Computed values

formula	symmetry	case	functional	average distance from each atom to its closest neighbor [angstrom]	film thickness t from the outermost nuclear positions [angstrom]	minimum interatomic distance [angstrom]
(100) tetragonal ordered Ga0.5Al0.5P surface	#115	slab thickness = 17.5 Å	PBE	2.367	15.98	2.329